formula, space group, case, method, softest optical mode frequency at q = 0 (negative if unstable) [cm-1]
rhombohedral GdYO2, "R3m, No. 160", -, MACE-MPA-0 (machine-learned potential), 77.51
α-cristobalite silica, "P4_12_12, No. 92", shear strain of +0.75% between the [110] and [001] directions, BKS (force field), 102.8